DFT results

Calculations on a boron vacancy adjacent to substitutional silicon on the boron site in cubic boron arsenide (lowest-energy structure on the migration pathway) with DFT-HSE06 (remark: not checked against measurements) yield a lowest diagonal component of the elastic dipole tensor in its principal axes, for charge state -2 and a Fermi level at the valence band edge (positive if it swells the crystal) of 8.3 eV, an intermediate principal component of the defect elastic dipole in charge state -2, Fermi energy at the valence-band maximum, positive for a defect that expands the host of 10.7 eV and a largest principal value of the elastic dipole tensor in charge state -2 with the Fermi level at the VBM (positive for lattice expansion) of 11.0 eV. With DFT-HSE06, we obtain for substitutional sulfur on the oxygen site in monoclinic zirconia (charge +1, spin 1/2, on the O site with 3 Zr at a mean 2.09 Å, about C1 symmetry, nucleus: Zr with 6 O at 2.06 to 2.27 Å and 1 S at 2.45 Å, 2.45 Å from the atom with the most spin) (remark: this charge is never the stable one) a N↑ − N↓ in the atom's Voronoi cell of 0.012 electrons, a s contribution to the site's PAW-sphere spin magnetisation of 0.001 electrons, a net p-electron spin within the atom's projector augmented-wave sphere of 0.001 electrons and a d-orbital spin population in the atom's PAW sphere of 0.005 electrons. Calculations on [CeF3(OH)(H2O)3](aq) (pentagonal bipyramidal, S = 0) with ωB97M-V/SMD//B3LYP-D4 with no outer waters yield a Ce–F Wiberg bond index (min) of 0.82, a highest cerium–fluorine Wiberg bond order of 0.87, a Ce-OH bond order (Wiberg) of 1.09, a smallest Ce–O(water) Wiberg bond index (WBI) of 0.29 and a maximum Ce–OH₂ Wiberg bond index of 0.32. Calculations on a Ga vacancy near the HfO2/GaAs(110) interface (5.0 Å deep in GaAs at the lower interface 2, GaAs(110)/HfO2, 4 As neighbours) with TASK (remark: one site in one model; a metastable level in HSE06; the defect moves or rebonds away from this site; the same calculation in HSE06 missed its lab check) yield a trap energy ET − EV for the +1/0 transition, with respect to the GaAs valence band of 0.77 eV. With HISS, we obtain for Si on Ga's site with added H near the interface of amorphous SiO2 on β-Ga2O3(-201) (2.5 Å into the β-Ga2O3 from interface 1) (remark: one site in one model; shallow levels aren't counted; its depth differs with its charge) a stable charge across the gap of β-Ga2O3 of 2 e. With DFT (LDA), we obtain for Ca-doped wurtzite ZnS with Ca on 4.17% of cation sites (stress-free, single Zn46Ca2S48 special quasirandom structure, collective polarization reversal through the hexagonal-BN-like intermediate) (remark: not checked against measurements) a polarization reversal barrier of 326.7 meV per formula unit, an E_reversed − E_initial (dopants fixed in place) of 0.0 meV per formula unit and a spontaneous polarisation along c, taken as half the switched charge of 64.8 μC cm⁻². With RPBE on r²SCAN geometries, we obtain for interstitial Re in RuSi [Pm-3m] (remark: not checked against measurements; it pushes an atom of Ru off its site) a solution energy of Re relative to bulk Re of 7.17 eV. With transition-state theory on RPBE with PBEsol's prefactor, we obtain for a single Hf adatom on Pd(111) (remark: the same calculation in r2SCAN+rVV10 missed its lab check on barriers; the slab's magnetism may be an artefact) a site-to-site jump frequency per path along the easiest direction at 25 °C of 8e+10 s⁻¹. With ωB97X-D3(BJ), we obtain for gaseous Mg(NEtMe)2 (name: bis(ethylmethylamido)magnesium) a Mg(center)–N(ligand) distance of 1.903 Å and a bond angle ∠(N–Mg–N) of 180 degrees. Calculations on He trapped at a vacancy in Co [Fm-3m] (ferromagnetic) with RPBE (remark: not checked against measurements) yield a log10 of the vacancy concentration per host atom required to trap 50% of the He at 100 °C of -33.2, a log10 of the vacancy concentration per host atom required to trap 50% of the He at 400 °C of -18.3 and a log10 of the vacancy concentration per host atom required to trap 50% of the He at 800 °C of -11.5. Calculations on an O atom (bonded to 2 Ga and 1 Zn; 3.17 Å from the defect) at an O vacancy holding two H (charge +2; as one H on metal and a hydroxyl; the missing O was bonded to 1 In, 1 Ga and 1 Zn; nearest metals Zn at 1.9 Å, Ga at 2.1 Å, In at 2.9 Å, Ga at 3.3 Å and Ga at 3.3 Å) in amorphous In-Ga-Zn oxide (In:Ga:Zn = 1:2:1) with LAK on r²SCAN geometries (remark: such values missed their lab check; a learned potential made the glass) yield a C_Q(¹⁷O) of 4.69 MHz. With DFT-r2SCAN, we obtain for O on P's site next to Si on In's site in zinc-blende InP [F-43m] (charge 0, Cs symmetry, local vibrational mode: the 2nd highest of 8, an asymmetric P-Si-P stretch) a harmonic frequency ω of 441 1/cm, a harmonic mode frequency ω (64-site supercell, Brillouin zone sampled at one point) of 443 1/cm and a harmonic LVM frequency ω with ³⁰Si instead of ²⁸Si as the defect Si atom of 432 1/cm. With LDA on r²SCAN+rVV10 geometries, we obtain for the Mo(110)/w-Al0.67Sc0.33N(0001)/Mo(110) capacitor in short circuit (8 cation planes thick, ordered alloy with zigzag chains of the rarer cation, bcc Mo strained to fit the film, abrupt single-domain model, with W in place of the metal of the electrode's first plane at its top interface, polarized toward the top interface) (remark: not checked against measurements) an out-of-plane electric field in the film (negative when opposite to the polarization) of 2.1 MV/cm. Calculations on a Zn atom (bonded to 4 O; 3.02 Å from the defect) at interstitial H (charge -1; as a hydroxyl; nearest metals Ga at 2.3 Å, Zn at 2.5 Å, Ga at 2.5 Å, Ga at 2.8 Å and Zn at 3.0 Å) in In-Ga-Zn oxide (amorphous, 1:1:2 metal atomic ratio) with LAK on r²SCAN geometries (remark: such values missed their lab check; a learned potential made the glass; metals trap two of the electrons, and in HSE06 such forms are almost never as stable as charge +1; includes a lasting rearrangement of the glass; the sign means little, as η is near 1) yield an electric quadrupole interaction constant C_Q(⁶⁷Zn) of -23.4 MHz. Calculations on the recoil ejection of MoF from the surface of surface obtained by adding 2.5 F atoms per nm² to bare Mo(100) (outward-normal kick to the whole MoF group incl. shared ligands, 9 Mo-Mo and 1 F-Mo bonds to the surface, Mo 1.67 Å below the highest atom, 0.79 nm² cell, 0 K, single trajectory at 7.908 eV recoil) with r²SCAN molecular dynamics yield a MoF kinetic energy perpendicular to the surface at 167.4 fs of 0.78 eV and a MoF kinetic energy perpendicular to the surface at 216.43 fs of 0.50 eV. With optB88-vdW on rev-vdW-DF2 geometries, we obtain for an ordered monolayer of the carboxylic acid C7HF5O2 (R-COOH → RCOO* + ½ H2, R = pentafluorophenyl) on clean Ru(0001) (2.65 molecules per square nanometre, with 1 in the computational cell) (remark: this kind of calculation missed its lab check; such changes were mostly too negative; noisy by about 0.05 eV) a WF shift vs. uncoated substrate of -0.05 eV. With DFT-HSE06, we obtain for substitutional scandium on the hafnium site adjacent to substitutional fluorine on the oxygen site in ferroelectric orthorhombic hafnium oxide (charge -1, spin 1/2, on the O site with 3 Hf at a mean 2.10 Å, about C1 symmetry, nucleus: Sc with 6 O at 2.11 to 2.36 Å and 1 F at 2.14 Å, part of the defect, 3.89 Å from the atom with the most spin) (remark: transition-metal guests' couplings missed their lab check; this charge is never the stable one; the electron may be partly the host's own) a ⁴⁵Sc principal hyperfine coupling constant (smallest in magnitude) of -1.44 MHz, an eigenvalue of the hyperfine matrix A(⁴⁵Sc) with the middle absolute value of -2.12 MHz, a largest-magnitude principal ⁴⁵Sc HFCC of -3.64 MHz and a core contribution to the ⁴⁵Sc Fermi contact term of -1.31 MHz. With r²SCAN+rVV10, we obtain for the reaction O-H* + Ti(NMe2)4 → O-Ti(NMe2)3* + HNMe2 (first ligand exchange) on 4H-SiC(0001) terminated by OH at full coverage, one per top Si atom (surface cell area 0.98 nm²) (remark: on the hexagonally stacked one of this polytype's two terraces) a transition-state interatomic distance of the H–N bond made in the reaction of 1.31 Å, a transition-state interatomic distance of the Ti–O bond made in the reaction of 3.47 Å, a TS bond length of the O–H bond that is cleaved of 1.19 Å, a TS bond length of the Ti–N bond that is cleaved of 2.04 Å and a minimum possible magnitude of the imaginary frequency at the saddle point of 683 1/cm. With r²SCAN+rVV10, we obtain for one triplet O2 molecule in a-ZrSiO4 (at one cell's bottleneck, in a ring of 2 Zr, 4 Si and 6 O atoms, centred 1.7 Å from the nearest atom of the undisturbed glass, closest contact O to O 2.41 Å) (remark: not checked against measurements; a learned potential made the glass; the search can miss sites where the gas takes an electron or reacts) an Ea for permeation (highest transition state on the easiest route through the glass vs. the free gas) of 1.99 eV, a diffusion barrier (highest point on the lowest-barrier path through the glass, relative to the lowest-energy site) of 2.29 eV and a ZPVE contribution to the permeation energy barrier of 0.06 eV. With DFT-HSE06, we obtain for oxygen vacancy with incorporated fluorine near the interface between amorphous Al2O3 and the amorphous SiO2 beneath it (0.5 angstroms inside the Al2O3 (amorphous) from interface 2) (remark: one site in one model; a metastable level; this method missed its lab check) a Fermi level above the amorphous Al2O3 VBM at which charge states +1 and 0 have equal formation energy of 5.25 eV and a Fermi level above the amorphous Al2O3 VBM at which charge states 0 and -1 have equal formation energy of 4.03 eV. Calculations on the gas-phase reaction AsH2[N(SiMe3)2] → AsH2 + N(SiMe3)2 (hmds: bis(trimethylsilyl)amido) with PBE0-D3(BJ)//ωB97X-D3(BJ) (remark: not checked against measurements) yield a 0 K bond dissociation energy of 2.84 eV. Calculations on the reaction Al(CH3)3* → Al(CH3)2* + CH3* on Al/Ni-terminated NiAl(110) precovered with 1.2 dmap per nm² (1.64 nm² cell, dmap: 1-dimethylamino-2-propoxide) with optB88-vdW//rev-vdW-DF2 (remark: the same calculation in rev-vdW-DF2 missed its lab check on clean surfaces' barriers; counts from the reactant's rearranged layer; the top may be too high, as its layer is in a higher form than the reactant's; the search may have missed a lower arrangement of the layer; it binds differently on the clean surface; the clean surface's cell may differ in width) yield a change in apparent activation energy relative to the clean surface, both measured from the gas phase of 0.16 eV. With ωB97M-V/SMD//B3LYP-D4, we obtain for Ge–Si bond scission in aqueous GeH3-SiH3, a molecular model of SiGe, by H2O with the aid of NH3 (direct reaction in 1 M etchant without forming an adduct, 3 extra explicit solvent waters) (remark: this method missed its lab check; rough, as its top isn't a saddle; ωB97M-V's barriers for Ge and SiGe are far above those from measured etch rates) a Gibbs energy of activation at 25 °C taken as the largest increase from the reactants or any preceding minimum of 150.2 kJ mol⁻¹, a log10 k (Eyring, per bond, k in s⁻¹, 25 °C, 1 M etchant) of -13.5 and a log10 of the dilute-limit bimolecular TST rate constant per bond in M⁻¹ s⁻¹ at 25 °C of -13.5. With PW6B95-D3(BJ)//ωB97X-D3(BJ), we obtain for the vapor-phase abstraction reaction of SiH(CH3)3 with bromine atoms producing SiH(CH2)(CH3)2 and HBr a 298 K reaction enthalpy of 59.9 kJ mol⁻¹.